{"compound": "tellurium disulfide", "space_group": "R-3m", "system": "-3% equibiaxial strain in (0001), other strain components zero", "method": "DFT (LDA)", "E_strained − E_unstrained [meV/atom]": 18.54, "mean in-plane normal stress in the tension-positive convention [GPa]": -4.487}
{"compound": "aluminium niobate", "space_group": "I4_1md", "system": "applied [001]–[100] shear of +0.75%", "method": "DFT-r2SCAN", "E_strained − E_unstrained [meV/atom]": 0.220, "shear stress σs [GPa]": 0.912}
{"compound": "Sr2RuAlO6", "space_group": "Fm-3m", "system": "biaxial ε∥ = +1.5%, (001) plane", "method": "MACE-MPA-0 (machine-learned potential)", "remark": "not the ground state", "E_strained − E_unstrained [meV/atom]": 4.107, "mean in-plane normal stress in the tension-positive convention [GPa]": 3.617}
{"compound": "RbCd4P2As", "space_group": "R-3m", "system": "biaxial ε∥ = +1%, (0001) plane", "method": "DFT-PBEsol", "E_strained − E_unstrained [meV/atom]": 1.661, "mean in-plane normal stress in the tension-positive convention [GPa]": 1.024}
{"compound": "TaRuSb", "space_group": "F-43m", "system": "+2.4% uniaxial strain along [001]", "method": "DFT (LDA)", "E_strained − E_unstrained [meV/atom]": 6.171, "σ (uniaxial, tension positive) [GPa]": 4.552}
{"compound": "ilmenite-type calcium tin oxide", "system": "-3% axial strain along [11-20] at fixed cross-section", "method": "rigid-ion Morse (force field)", "E_strained − E_unstrained [meV/atom]": 9.541, "σ (uniaxial, tension positive) [GPa]": -7.709}
{"compound": "antifluorite distrontium silicide", "system": "biaxial ε∥ = +1.6%, (001) plane", "method": "DFT-r2SCAN", "E_strained − E_unstrained [meV/atom]": 4.256, "mean in-plane normal stress in the tension-positive convention [GPa]": 1.197}
{"compound": "Mg4ZnS3Se2", "space_group": "R3m", "system": "+1% equibiaxial strain in (0001), other strain components zero", "method": "vdW-DF-cx", "E_strained − E_unstrained [meV/atom]": 2.009, "mean in-plane normal stress in the tension-positive convention [GPa]": 1.306}
{"compound": "FeSi", "space_group": "Pm-3m", "system": "+1% biaxial strain in the (110) plane", "method": "TM", "E_strained − E_unstrained [meV/atom]": 2.789, "mean in-plane normal stress in the tension-positive convention [GPa]": 4.357}
{"compound": "Ca3CoC4", "space_group": "C2/m", "system": "+1% biaxial strain in the (100) plane", "method": "PET-OMat-S (machine-learned potential)", "remark": "doubtful: it relaxed to a cell whose proportions differ from the given one's by over 8%", "E_strained − E_unstrained [meV/atom]": 0.905, "mean in-plane normal stress in the tension-positive convention [GPa]": 0.876}
{"compound": "Cu2AlBSe4", "space_group": "I-4", "system": "+3% axial strain in the [001] direction", "method": "PET-MAD-S 1.6 (machine-learned potential)", "E_strained − E_unstrained [meV/atom]": 3.426, "σ (uniaxial, tension positive) [GPa]": 1.961}
{"compound": "2H-silicon carbide", "system": "biaxial ε∥ = -0.75%, (11-20) plane", "method": "r2SCAN+rVV10", "E_strained − E_unstrained [meV/atom]": 2.183, "mean in-plane normal stress in the tension-positive convention [GPa]": -4.472}
{"compound": "ordered Sn0.1Ge0.3Si0.6", "space_group": "R3m", "system": "biaxial ε∥ = +1.2%, (0001) plane", "method": "r2SCAN+SOC", "E_strained − E_unstrained [meV/atom]": 3.760, "mean in-plane normal stress in the tension-positive convention [GPa]": 2.212}
{"compound": "GaAl2N3", "space_group": "Imm2", "system": "-0.75% axial strain in the [001] direction", "method": "DFT-PBEsol", "E_strained − E_unstrained [meV/atom]": 0.328, "σ (uniaxial, tension positive) [GPa]": -1.244}
{"compound": "Mg3Zn3S2Se4", "space_group": "Cm", "system": "-1% uniaxial strain along [010]", "method": "DFT-PBEsol", "E_strained − E_unstrained [meV/atom]": 0.449, "σ (uniaxial, tension positive) [GPa]": -0.627}
{"compound": "silicon dioxide", "space_group": "I-42d", "system": "+1% axial strain in the [110] direction", "method": "SCAN+rVV10", "E_strained − E_unstrained [meV/atom]": 0.160, "σ (uniaxial, tension positive) [GPa]": 0.519}
{"compound": "delafossite LaCuO2", "space_group": "R-3m", "system": "biaxial ε∥ = +1.2%, (0001) plane", "method": "DFT-PBEsol", "E_strained − E_unstrained [meV/atom]": 2.706, "mean in-plane normal stress in the tension-positive convention [GPa]": 2.022}
{"compound": "CuHg2InTe4", "space_group": "Cm", "system": "biaxial ε∥ = +1.2%, (010) plane", "method": "DFT-r2SCAN", "E_strained − E_unstrained [meV/atom]": 2.151, "mean in-plane normal stress in the tension-positive convention [GPa]": 0.873}
{"compound": "InGa3N3As", "space_group": "Cm", "system": "biaxial ε∥ = +1%, (010) plane", "method": "GFN1-xTB (tight binding)", "E_strained − E_unstrained [meV/atom]": 1.576, "mean in-plane normal stress in the tension-positive convention [GPa]": 1.512}
{"compound": "LaZrCo2Si2", "space_group": "P-3m1", "system": "biaxial ε∥ = -2%, (0001) plane", "method": "SevenNet-l3i5 (machine-learned potential)", "E_strained − E_unstrained [meV/atom]": 10.67, "mean in-plane normal stress in the tension-positive convention [GPa]": -4.900}
{"compound": "SrBi2S6", "space_group": "P-31m", "system": "-1% axial strain in the [1-100] direction", "method": "SevenNet-l3i5 (machine-learned potential)", "E_strained − E_unstrained [meV/atom]": 0.175, "σ (uniaxial, tension positive) [GPa]": -0.196}
{"compound": "ScAgSe2", "space_group": "R3m", "system": "+1.5% axial strain in the [0001] direction", "method": "DFT-r2SCAN", "E_strained − E_unstrained [meV/atom]": 1.586, "σ (uniaxial, tension positive) [GPa]": 1.435}
{"compound": "Mg3BN3", "space_group": "P63/mmc", "system": "-1.5% biaxial strain in the (0001) plane", "method": "PET-MAD-S 1.6 (machine-learned potential)", "E_strained − E_unstrained [meV/atom]": 3.804, "mean in-plane normal stress in the tension-positive convention [GPa]": -3.365}
{"compound": "cubic tin(II) telluride", "system": "biaxial ε∥ = +1%, (111) plane", "method": "PBEsol+SOC", "E_strained − E_unstrained [meV/atom]": 1.288, "mean in-plane normal stress in the tension-positive convention [GPa]": 0.660}
{"compound": "NiAg5", "space_group": "Cmmm", "system": "biaxial ε∥ = +0.75%, (001) plane", "method": "MACE-MPA-0 (machine-learned potential)", "E_strained − E_unstrained [meV/atom]": 0.424, "mean in-plane normal stress in the tension-positive convention [GPa]": 0.520}
{"compound": "Fr2WOCl5", "space_group": "I4mm", "system": "biaxial ε∥ = +2%, (001) plane", "method": "HSE12", "E_strained − E_unstrained [meV/atom]": 1.185, "mean in-plane normal stress in the tension-positive convention [GPa]": 0.230}
{"compound": "Cd4HgSeTe4", "space_group": "I-4", "system": "+2.4% uniaxial strain along [110], other dimensions held", "method": "DFT-r2SCAN", "E_strained − E_unstrained [meV/atom]": 3.630, "σ (uniaxial, tension positive) [GPa]": 1.410}
{"compound": "In2Ga2As3Sb", "space_group": "P3m1", "system": "biaxial ε∥ = +0.5%, (0001) plane", "method": "DFT (LDA)", "E_strained − E_unstrained [meV/atom]": 0.517, "mean in-plane normal stress in the tension-positive convention [GPa]": 0.615}
{"compound": "Al5N2P2As", "space_group": "R3m", "system": "-3% axial strain along [1-100] at fixed cross-section", "method": "PET-OMat-S (machine-learned potential)", "E_strained − E_unstrained [meV/atom]": 6.944, "σ (uniaxial, tension positive) [GPa]": -4.523}
{"compound": "Zn2Y2Cu2As3P", "space_group": "Cm", "system": "biaxial ε∥ = +2%, (001) plane", "method": "DFT-PBEsol", "E_strained − E_unstrained [meV/atom]": 5.397, "mean in-plane normal stress in the tension-positive convention [GPa]": 2.423}
{"compound": "MoPd4", "space_group": "I4/m", "system": "biaxial ε∥ = +2%, (001) plane", "method": "MEAM (force field)", "E_strained − E_unstrained [meV/atom]": 5.563, "mean in-plane normal stress in the tension-positive convention [GPa]": 2.818}
{"compound": "YSeI", "space_group": "Pmmn", "system": "biaxial ε∥ = -2%, (001) plane", "method": "DFT (LDA)", "E_strained − E_unstrained [meV/atom]": 7.318, "mean in-plane normal stress in the tension-positive convention [GPa]": -1.806}